When the reaction N-H* + WCl5 → N-WCl4* + HCl at a full inhibitor layer of acetic acid (bound by AcOH + NH2* → C2H3O2* + NH3; 4.3 per nm²), less one molecule per cell, on a-Si$_{3}$N$_{4}$ surface bearing 4.3 NH$_{2}$ groups and 4.3 NH groups per nm² (supercell area 1.16 nm², p$_{gas}$ = 10 Pa) is calculated with transition-state theory on r²SCAN+rVV10 (remark: not checked against measurements; an unconfirmed saddle; its edge-sharing tetrahedra may be unusually reactive; one patch of a glass that a learned potential made; the slab has a lower form; with estimated vibrations), the log10 of the net rate per site in s⁻¹, ignoring competing reactions (250 °C) is -2.5, the log10 of the net rate per site in s⁻¹, ignoring competing reactions (400 °C) is -2.2 and the log10 of the net rate per site in s⁻¹, ignoring competing reactions (550 °C) is -1.9.

We ran optB88-vdW//rev-vdW-DF2 on an adlayer of atomic F on Si-terminated C49-TiSi2(021) (axes a < c < b) (1.36 nm² cell) (remark: not checked against measurements; the surface itself rearranges; may be far too high, as forms that rebuild the surface were set aside) and found that its mean formation energy per adsorbate (13.3 per nm², against F2(g)) is -4.03 eV and its mean formation energy per adsorbate (18.4 per nm², against F2(g)) is -3.99 eV.